First-principles data

Within r²SCAN, MgAg2Zn2 in P4/mbm is found to have an unscreened plasma frequency of 5.87 eV, an rms band velocity at the Fermi level of 10.5 ×10⁵ m/s, a bulk resistivity × electron mean free path of 16.3 ×10⁻¹⁶ Ω m², a lowest free-carrier plasma energy of 5.71 eV, a maximum plasma frequency of 5.95 eV and a ρλ product along the best axis of 15.8 ×10⁻¹⁶ Ω m². Mg2IrBi in P4/mmm, #123 was studied in r²SCAN, where its Re(ε) at 633 nm equals -11 and its imaginary relative permittivity (2nk) at 633 nm equals 15. Within r²SCAN, RhIr$_{2}$Zn in C2/m is found to have a reflectance at a wavelength of 450 nm of 65 %, a reflectance at a wavelength of 550 nm of 69 %, a reflectance at a wavelength of 633 nm of 73 % and a reflectance at a wavelength of 650 nm of 74 %. Within HSE06, BaLaCl$_{5}$ in C2/c is found to have a computed minimum direct band gap of 5.63 eV and a computed E$_{g}$ (with SOC) of 5.43 eV.